Simulation summary

Compound  Symmetry  Theory  Shear modulus (Hill average) [GPa]  Young's modulus (Hill average) [GPa]  Elastic constant C11 [GPa]  Elastic constant C12 [GPa]  Elastic constant C13 [GPa]  Elastic constant C33 [GPa]
In₂WO₆  I4̄2m  MACE-MPA-0 (machine-learned potential)  43.09  116.3  162.8  125.3  96.73  201.1
Sr2PtCd  R3m  PET-MAD-S 1.6 (machine-learned potential)  11.74  31.67  63.64  47.64  17.68  41.60